Relaxed structures from a DFT study of Cu(cyclo[CCHCHCHCH])(P(CH3)3) adsorbed on Al/Cu-terminated θ-CuAl2(101)

They can include metastable forms and reference structures, such as a clean host or a free molecule. Learned potentials proposed many of the starting structures, and made any amorphous part.

A slab (Al64C8Cu33H13P), relaxed in rev-vdW-DF2 with the first 40 atoms held:
119
Lattice="14.366 0 0 -5.9777 13.0633 0 0 0 25" pbc="T T F"
Al 4.841 0.175 6
Al 9.481 1.808 6
Al -0.245 3.441 6
Al 4.395 5.074 6
Al 9.035 6.707 6
Al -0.691 8.339 6
Al 3.949 9.972 6
Al 8.589 11.605 6
Cu 0.677 1.055 6.348
Cu 5.317 2.688 6.348
Cu 9.958 4.321 6.348
Cu 0.232 5.954 6.348
Cu 4.872 7.587 6.348
Cu 9.512 9.22 6.348
Cu -0.214 10.852 6.348
Cu 4.426 12.485 6.348
Al 12.49 0.901 6.696
Al 2.764 2.534 6.696
Al 7.404 4.167 6.696
Al -2.322 5.8 6.696
Al 2.318 7.433 6.696
Al 6.958 9.066 6.696
Al -2.768 10.699 6.696
Al 1.872 12.332 6.696
Al 7.045 1.556 7.896
Al 11.685 3.189 7.896
Al 1.959 4.822 7.896
Al 6.599 6.455 7.896
Al -3.127 8.088 7.896
Al 1.513 9.721 7.896
Al 6.153 11.353 7.896
Al -3.573 12.986 7.896
Cu 4.492 1.402 8.244
Cu 9.132 3.035 8.244
Cu -0.594 4.668 8.244
Cu 4.046 6.301 8.244
Cu 8.686 7.934 8.244
Cu -1.04 9.567 8.244
Cu 3.6 11.2 8.244
Cu 8.24 12.833 8.244
Al 10.036 0.642 8.588
Al 0.316 2.271 8.615
Al 4.959 3.914 8.58
Al 9.588 5.544 8.587
Al -0.135 7.165 8.594
Al 4.511 8.806 8.582
Al 9.15 10.439 8.593
Al -0.595 12.082 8.582
Al 12.463 0.843 9.764
Al 2.766 2.505 9.752
Al 7.388 4.115 9.769
Al -2.337 5.739 9.759
Al 2.304 7.382 9.76
Al 6.938 9.01 9.764
Al -2.8 10.664 9.796
Al 1.849 12.279 9.757
Cu 8.27 1.723 10.148
Cu 3.196 4.998 10.14
Cu -1.894 8.256 10.14
Cu 2.754 9.887 10.139
Cu 7.378 11.523 10.14
Cu 3.637 0.125 10.171
Cu -1.447 3.349 10.15
Cu 7.835 6.625 10.151
Al 5.708 1.529 10.531
Al 10.361 3.144 10.513
Al 0.641 4.783 10.491
Al 5.282 6.422 10.508
Al 9.934 8.031 10.5
Al 0.211 9.65 10.496
Al 4.833 11.322 10.509
Al -4.898 12.975 10.502
Al -0.204 7.103 11.64
Al 4.441 8.745 11.65
Al 9.085 10.358 11.583
Al -0.611 11.977 11.573
Al 9.967 0.575 11.653
Al 0.25 2.214 11.688
Al 4.867 3.857 11.664
Al 9.519 5.468 11.651
Cu 7.445 0.338 12.037
Cu 12.075 1.968 12.039
Cu 2.324 3.65 12.018
Cu 6.987 5.245 12.04
Cu -2.728 6.841 12.028
Cu 1.915 8.508 12.034
Cu 6.552 10.141 12.034
Cu -3.221 11.815 12.049
Al 7.397 2.849 12.344
Al -2.735 9.327 12.337
Al 1.917 11.012 12.335
Al 6.523 12.644 12.349
Al 2.838 1.321 12.387
Al 12.043 4.46 12.351
Al 2.325 6.122 12.352
Al 6.961 7.748 12.351
H 5.031 0.882 13.826
C -2.982 12.878 13.831
Cu -1.888 11.116 13.858
C 4.02 0.814 14.239
H -4.998 12.524 14.738
H 0.739 8.729 14.845
C -4.045 13.051 14.784
H -0.794 7.976 15.343
C 3.567 1.463 15.404
H 1.266 11.575 15.512
C -0.047 8.736 15.615
C 2.294 0.957 15.73
P -0.842 10.38 15.65
H 4.109 2.238 15.945
C 0.472 11.493 16.268
H 0.045 12.493 16.428
H 1.671 1.296 16.557
H 0.393 8.489 16.593
H -2.798 9.549 16.824
C -2.006 10.274 17.06
H 0.899 11.115 17.209
H -2.472 11.257 17.212
H -1.488 9.96 17.98

A slab (Al64C8Cu33H13P), relaxed in rev-vdW-DF2 with the first 40 atoms held:
119
Lattice="14.366 0 0 -5.9777 13.0633 0 0 0 25" pbc="T T F"
Al 4.841 0.175 6
Al 9.481 1.808 6
Al -0.245 3.441 6
Al 4.395 5.074 6
Al 9.035 6.707 6
Al -0.691 8.339 6
Al 3.949 9.972 6
Al 8.589 11.605 6
Cu 0.677 1.055 6.348
Cu 5.317 2.688 6.348
Cu 9.958 4.321 6.348
Cu 0.232 5.954 6.348
Cu 4.872 7.587 6.348
Cu 9.512 9.22 6.348
Cu -0.214 10.852 6.348
Cu 4.426 12.485 6.348
Al 12.49 0.901 6.696
Al 2.764 2.534 6.696
Al 7.404 4.167 6.696
Al -2.322 5.8 6.696
Al 2.318 7.433 6.696
Al 6.958 9.066 6.696
Al -2.768 10.699 6.696
Al 1.872 12.332 6.696
Al 7.045 1.556 7.896
Al 11.685 3.189 7.896
Al 1.959 4.822 7.896
Al 6.599 6.455 7.896
Al -3.127 8.088 7.896
Al 1.513 9.721 7.896
Al 6.153 11.353 7.896
Al -3.573 12.986 7.896
Cu 4.492 1.402 8.244
Cu 9.132 3.035 8.244
Cu -0.594 4.668 8.244
Cu 4.046 6.301 8.244
Cu 8.686 7.934 8.244
Cu -1.04 9.567 8.244
Cu 3.6 11.2 8.244
Cu 8.24 12.833 8.244
Al 10.042 0.641 8.582
Al 0.315 2.274 8.593
Al 4.938 3.918 8.582
Al 9.59 5.541 8.588
Al -0.13 7.17 8.615
Al 4.513 8.813 8.581
Al 9.142 10.442 8.587
Al -0.581 12.064 8.594
Al 12.469 0.845 9.764
Al 2.731 2.501 9.796
Al 7.38 4.114 9.759
Al -2.349 5.742 9.764
Al 2.32 7.404 9.751
Al 6.942 9.014 9.77
Al -2.784 10.639 9.759
Al 1.858 12.281 9.762
Cu 3.637 0.092 10.14
Cu 8.284 1.723 10.14
Cu -1.457 3.359 10.14
Cu 7.824 6.622 10.148
Cu -1.894 8.248 10.15
Cu 2.749 9.898 10.14
Cu 3.19 5.024 10.171
Cu 7.388 11.524 10.151
Al 5.741 1.486 10.497
Al 10.363 3.157 10.51
Al 0.632 4.811 10.502
Al 5.262 6.428 10.531
Al 9.914 8.043 10.513
Al 0.195 9.683 10.491
Al 4.835 11.321 10.508
Al -4.879 12.93 10.5
Al 0.249 2.195 11.582
Al 4.917 3.813 11.576
Al -0.651 12.003 11.641
Al 9.971 0.58 11.65
Al 9.52 5.474 11.654
Al -0.197 7.113 11.688
Al 4.42 8.756 11.664
Al 9.072 10.367 11.652
Cu 7.445 0.344 12.037
Cu 12.083 1.977 12.034
Cu 2.309 3.653 12.047
Cu 6.998 5.236 12.038
Cu -2.737 6.868 12.038
Cu 1.878 8.55 12.017
Cu 6.541 10.143 12.04
Cu -3.175 11.74 12.028
Al 2.794 1.164 12.335
Al 7.441 2.845 12.34
Al 12.053 4.48 12.348
Al 6.95 7.748 12.344
Al 2.394 6.222 12.386
Al -2.769 9.359 12.351
Al 1.878 11.021 12.353
Al 6.514 12.647 12.352
C 2.542 4.717 13.831
H 4.582 5.774 13.838
Cu 3.624 2.949 13.867
C 3.567 5.712 14.245
H 0.515 4.376 14.722
C 1.471 4.898 14.775
H 6.172 0.499 14.883
C 3.108 6.366 15.404
H -1.362 12.858 15.38
H 6.782 3.329 15.545
C 5.383 0.534 15.65
P 4.636 2.201 15.671
C 1.829 5.868 15.721
H 3.65 7.14 15.947
C 5.977 3.279 16.293
H 5.58 4.293 16.439
H 1.201 6.214 16.542
H 5.812 0.281 16.631
H 2.645 1.439 16.833
C 3.458 2.139 17.072
H 6.383 2.897 17.243
H 3.022 3.138 17.213
H 3.957 1.815 17.997

A slab (Al64C8Cu33H13P), relaxed in rev-vdW-DF2 with the first 40 atoms held:
119
Lattice="14.366 0 0 -5.9777 13.0633 0 0 0 25" pbc="T T F"
Al 4.841 0.175 6
Al 9.481 1.808 6
Al -0.245 3.441 6
Al 4.395 5.074 6
Al 9.035 6.707 6
Al -0.691 8.339 6
Al 3.949 9.972 6
Al 8.589 11.605 6
Cu 0.677 1.055 6.348
Cu 5.317 2.688 6.348
Cu 9.958 4.321 6.348
Cu 0.232 5.954 6.348
Cu 4.872 7.587 6.348
Cu 9.512 9.22 6.348
Cu -0.214 10.852 6.348
Cu 4.426 12.485 6.348
Al 12.49 0.901 6.696
Al 2.764 2.534 6.696
Al 7.404 4.167 6.696
Al -2.322 5.8 6.696
Al 2.318 7.433 6.696
Al 6.958 9.066 6.696
Al -2.768 10.699 6.696
Al 1.872 12.332 6.696
Al 7.045 1.556 7.896
Al 11.685 3.189 7.896
Al 1.959 4.822 7.896
Al 6.599 6.455 7.896
Al -3.127 8.088 7.896
Al 1.513 9.721 7.896
Al 6.153 11.353 7.896
Al -3.573 12.986 7.896
Cu 4.492 1.402 8.244
Cu 9.132 3.035 8.244
Cu -0.594 4.668 8.244
Cu 4.046 6.301 8.244
Cu 8.686 7.934 8.244
Cu -1.04 9.567 8.244
Cu 3.6 11.2 8.244
Cu 8.24 12.833 8.244
Al 10.043 0.641 8.582
Al 0.316 2.274 8.593
Al 4.937 3.917 8.583
Al 9.59 5.541 8.588
Al -0.13 7.17 8.615
Al 4.513 8.813 8.58
Al 9.142 10.442 8.587
Al -0.581 12.064 8.594
Al 12.47 0.845 9.764
Al 2.731 2.5 9.797
Al 7.38 4.115 9.757
Al -2.349 5.742 9.764
Al 2.321 7.404 9.752
Al 6.942 9.014 9.77
Al -2.783 10.639 9.759
Al 1.858 12.281 9.761
Cu 3.637 0.091 10.14
Cu 8.285 1.722 10.139
Cu -1.456 3.359 10.14
Cu 7.824 6.622 10.148
Cu 2.749 9.898 10.14
Cu 3.191 5.024 10.171
Cu -1.893 8.248 10.15
Cu 7.389 11.524 10.151
Al 5.742 1.487 10.496
Al 10.364 3.158 10.509
Al 0.633 4.81 10.502
Al 5.262 6.428 10.531
Al 9.914 8.043 10.513
Al 0.195 9.683 10.491
Al 4.835 11.321 10.508
Al -4.877 12.93 10.5
Al 0.25 2.194 11.583
Al 4.92 3.813 11.575
Al -0.65 12.003 11.642
Al 9.972 0.58 11.65
Al 9.52 5.474 11.654
Al -0.197 7.113 11.688
Al 4.42 8.757 11.663
Al 9.073 10.367 11.651
Cu 7.446 0.344 12.035
Cu 12.083 1.977 12.034
Cu 2.31 3.651 12.049
Cu 6.998 5.237 12.037
Cu -2.737 6.867 12.038
Cu 1.877 8.55 12.017
Cu 6.541 10.144 12.04
Cu -3.174 11.74 12.028
Al 2.8 1.163 12.338
Al 7.448 2.848 12.335
Al 12.053 4.48 12.349
Al 6.95 7.748 12.344
Al 2.389 6.221 12.385
Al -2.769 9.359 12.351
Al 1.879 11.022 12.352
Al 6.515 12.648 12.351
C 2.544 4.716 13.831
H 4.577 5.785 13.831
Cu 3.638 2.953 13.863
C 3.564 5.718 14.24
H 0.524 4.362 14.731
C 1.476 4.89 14.779
H 6.265 0.577 14.864
C 3.106 6.37 15.401
H -1.241 12.894 15.386
H 6.796 3.434 15.496
C 5.485 0.595 15.641
P 4.689 2.239 15.66
C 1.831 5.864 15.723
H 3.644 7.148 15.941
C 6.006 3.36 16.257
H 5.578 4.362 16.407
H 1.204 6.205 16.546
H 5.934 0.362 16.618
H 2.738 1.425 16.853
C 3.533 2.15 17.077
H 6.438 2.994 17.201
H 3.069 3.136 17.219
H 4.054 1.847 17.997

A slab (Al64C8Cu33H13P), relaxed in rev-vdW-DF2 with the first 40 atoms held:
119
Lattice="14.366 0 0 -5.9777 13.0633 0 0 0 25" pbc="T T F"
Al 4.841 0.175 6
Al 9.481 1.808 6
Al -0.245 3.441 6
Al 4.395 5.074 6
Al 9.035 6.707 6
Al -0.691 8.339 6
Al 3.949 9.972 6
Al 8.589 11.605 6
Cu 0.677 1.055 6.348
Cu 5.317 2.688 6.348
Cu 9.958 4.321 6.348
Cu 0.232 5.954 6.348
Cu 4.872 7.587 6.348
Cu 9.512 9.22 6.348
Cu -0.214 10.852 6.348
Cu 4.426 12.485 6.348
Al 12.49 0.901 6.696
Al 2.764 2.534 6.696
Al 7.404 4.167 6.696
Al -2.322 5.8 6.696
Al 2.318 7.433 6.696
Al 6.958 9.066 6.696
Al -2.768 10.699 6.696
Al 1.872 12.332 6.696
Al 7.045 1.556 7.896
Al 11.685 3.189 7.896
Al 1.959 4.822 7.896
Al 6.599 6.455 7.896
Al -3.127 8.088 7.896
Al 1.513 9.721 7.896
Al 6.153 11.353 7.896
Al -3.573 12.986 7.896
Cu 4.492 1.402 8.244
Cu 9.132 3.035 8.244
Cu -0.594 4.668 8.244
Cu 4.046 6.301 8.244
Cu 8.686 7.934 8.244
Cu -1.04 9.567 8.244
Cu 3.6 11.2 8.244
Cu 8.24 12.833 8.244
Al 10.023 0.652 8.583
Al 0.31 2.275 8.588
Al 4.956 3.904 8.615
Al 9.598 5.547 8.58
Al -0.138 7.177 8.587
Al 4.505 8.798 8.594
Al 9.151 10.439 8.582
Al -0.576 12.072 8.593
Al 12.466 0.849 9.758
Al 2.736 2.476 9.764
Al 7.407 4.138 9.752
Al -2.338 5.748 9.77
Al 2.303 7.373 9.759
Al 6.944 9.016 9.761
Al -2.788 10.643 9.764
Al 1.84 12.297 9.797
Cu 3.629 0.093 10.14
Cu -1.456 3.356 10.148
Cu 7.835 6.633 10.14
Cu 2.745 9.889 10.14
Cu 7.393 11.52 10.139
Cu 8.276 1.758 10.171
Cu 3.192 4.982 10.15
Cu -1.891 8.258 10.151
Al 5.718 1.545 10.502
Al 10.347 3.162 10.531
Al 0.634 4.778 10.513
Al 5.28 6.418 10.491
Al 9.921 8.056 10.508
Al 0.208 9.664 10.5
Al 4.85 11.285 10.497
Al -4.894 12.955 10.509
Al 10.005 0.548 11.576
Al 4.436 8.738 11.642
Al -0.641 11.991 11.583
Al 0.24 2.208 11.654
Al 4.889 3.847 11.688
Al 9.506 5.491 11.662
Al -0.207 7.102 11.652
Al 9.08 10.378 11.65
Cu 7.395 0.386 12.049
Cu 12.084 1.972 12.038
Cu 2.349 3.602 12.038
Cu 6.963 5.285 12.016
Cu -2.739 6.878 12.04
Cu 1.912 8.474 12.028
Cu 6.555 10.142 12.035
Cu -3.174 11.775 12.034
Al 2.773 1.214 12.349
Al 12.035 4.483 12.344
Al 1.907 10.961 12.338
Al 6.556 12.646 12.336
Al 7.475 2.955 12.384
Al 2.316 6.093 12.351
Al 6.965 7.756 12.352
Al -2.765 9.382 12.351
C 7.628 1.449 13.832
H 9.659 2.524 13.833
Cu 2.744 12.751 13.864
C 8.644 2.458 14.239
H 5.607 1.093 14.729
C 6.558 1.625 14.777
H 5.406 10.412 14.871
C 8.181 3.113 15.395
H 3.886 9.633 15.367
H 11.851 0.212 15.531
C 4.617 10.409 15.638
C 6.908 2.604 15.718
P 3.79 12.037 15.664
H 8.715 3.896 15.933
C 11.056 0.115 16.285
H 10.607 1.106 16.441
H 6.277 2.947 16.537
H 5.058 10.174 16.619
H 1.842 11.177 16.83
C 2.622 11.913 17.069
H 5.51 12.81 17.228
H 2.142 12.89 17.22
H 3.141 11.606 17.99
